First-principles data

AlAsSiS, Ga substituting for Al in a sheet, 1 in 12
functional: PBEsol
remark: doubtful
E_vac − E_CBM: 3.95 eV

trigonal Pd2Ag7 (P-31m, No. 162)
functional: PBEsol
ΔEf: -0.03 eV/atom

MgYPt2Si2 (P-3m1), (11-20) surface, 10.5 Å film
functional: HSE06
work function: 4.26 eV

K2TlAsCl6 (R3), Rb substituting for K (site 1 of 2), 1 in 6
functional: HSE06
calculated largest gap near EF: 2.889 eV
calculated ε(lowest unoccupied) − ε(highest occupied): 2.889 eV

monoclinic CdAl4P4S (Cm, No. 8)
functional: PBEsol
onset energy of strong light absorption (abs. coeff. 10/μm): 3.159 eV
reflectivity at 589 nm: 28.17 %
real refractive index (589 nm): 3.262
imaginary refractive index (589 nm): 0.003
real refractive index (193 nm): 1.478
imaginary refractive index (193 nm): 2.536

hexagonal Na6FeS4 (P63mc, No. 186)
functional: PBEsol
density of states N(E) averaged over approximately EF ± 0.4 eV: 0.300 states/eV per atom
spin polarization near EF: -99.71 %
largest local spin magnetic moment μ_spin: 3.114 μ_B

trigonal Pt3CuAl6 (P3m1, No. 156), neutral boron interstitial defect, 40-atom host supercell, chemical potentials taken from the elemental phases
functional: LDA
remark: doubtful: it includes the strain energy of another functional's geometry
defect formation energy: 2.35 eV

V3Si2 (P4/mbm), (100) surface, 12.6 Å film
functional: LDA
remark: doubtful: it includes the strain energy of another functional's geometry
γ_surf: 3.10 J/m2

δ-AuSn (P63/mmc), Ag substituting for Au, 12.5% Ag
functional: WC
density of states N(E) averaged over approximately EF ± 0.4 eV: 0.375 states/eV per atom

tetragonal HfTiFe2Ir2Ga2 (P-4m2, No. 115), neutral antisite hafnium on the iron sublattice, 32-atom host supercell, chemical potentials taken from the elemental phases
functional: BEEF-vdW
remark: doubtful: it includes the strain energy of another functional's geometry
defect formation energy: 2.40 eV

trigonal BaZrPd2Sb2 (P-3m1, No. 164), (11-20) surface plane, 4.6 Å thick
functional: PBEsol
calculated minimum direct band gap: 0.362 eV

monoclinic ordered Ge0.75Si0.25C (Cm, No. 8), phosphorus substitutional on carbon (site 3 of 3), on 1 of 16 sublattice sites
functional: r2SCAN
energy of substitution: 0.12 eV

ZrTiN (C2/m), (010) surface, 6.3 Å film
functional: HSEsol
calculated VBM–CBM gap: 0.00 eV

tetragonal ordered RuGe0.2Si0.8 (P4/mmm, No. 123), (110) surface plane, 4.1 Å thick
functional: r2SCAN
work function: 4.72 eV

tetragonal Zr2CuAs4 (P-4m2, No. 115)
functional: HSE06
density of states N(E) averaged over approximately EF ± 0.4 eV: 0.187 states/eV per atom

trigonal ordered In0.5Ga0.5Te (P-3m1, No. 164), 2D sheet, number of layers: 1
functional: MS-B86bl
remark: doubtful
E_vac − E_CBM: 3.87 eV